Computed values

CsIF in I4/mmm by PET-MAD-S 1.6 (machine-learned potential) (remark: without LO-TO splitting) -> highest zone-center phonon 258 cm⁻¹
TlAlS2 in C2/c by SCAN -> calculated smallest direct gap 2.108 eV